Ba16 Hg1 O48 Sr7 U8 (space group No. 139) was studied in hybrid DFT (HSE06), where its formation energy per atom equals -3.07 eV/atom. Within DFT (r2SCAN), Fe2RuRh (space group Fm-3m) is found to have a volume of 13.4 Å³/atom. Within DFT (r2SCAN), Ag2SiF6 (space group C2/m) is found to have a calculated density of 5.09 g/cm³, an E_compound − E_competing phases of -45 meV atom⁻¹ and a cohesive energy per atom of 4.21 eV/atom. Within r²SCANh, O21 Pb1 Ta3 Y8 (space group No. 5) is found to have a calculated bandgap of 1.68 eV. The (2 1 1) face of Ge1 Ni4 Zn3 (space group No. 229) (no spin) was studied in DFT (r2SCAN), where its surface energy equals 1.61 J m-2. Within DFT (r2SCAN), BaSi (space group P212121) is found to have a magnetization M of 0.00 Bohr magnetons per atom. Within r²SCANh, Hf11 N16 Pd1 (space group No. 3) is found to have a magnetization M of 0.00 Bohr magnetons per atom. Within DFT (r2SCAN), Hf5 Hg4 N4 (space group No. 166) is found to have a formation energy per atom of -1.15 eV/atom. Within r²SCAN+rVV10, Li1 Pd2 Sc1 Te2 (space group No. 115) is found to have a calculated density of 6.89 g/cm³, an E_compound − E_competing phases of 20 meV atom⁻¹ and a cohesive energy per atom of 4.27 eV/atom. The (010) surface of MgGa2I8 (space group C2/m) was studied in r²SCAN+rVV10, where its surface energy equals 0.10 J m-2. Ga1 Na1 O6 Ti2 (space group No. 63) was studied in r²SCAN+rVV10, where its calculated density equals 3.98 g/cm³, its E_compound − E_competing phases equals 46 meV atom⁻¹ and its cohesive energy per atom equals 5.95 eV/atom. Cs1 Ir1 Pt3 S6 Te2 (space group No. 164) was studied in r²SCAN+rVV10, with faces that a learned potential relaxed and DFT didn't, where its formation energy of a 5 nm nanoparticle from MLIP-relaxed slabs (no DFT relaxation) equals -0.457 eV/atom. Ho1 P1 Se4 (space group No. 2) was studied in hybrid DFT (HSE06) (remark: 4f levels left out), where its calculated bandgap equals 1.96 eV. Cs1 F12 H12 N3 Sn4 (space group No. 146) was studied in DFT (r2SCAN), where its volume equals 14.1 Å³/atom. Within r²SCAN+rVV10, I3 La2 Li1 (space group No. 139) is found to have a magnetization M of 0.00 Bohr magnetons per atom. Ge1 I6 Sn2 (space group No. 43) was studied in r²SCAN+rVV10, where its magnetization M equals 0.00 Bohr magnetons per atom.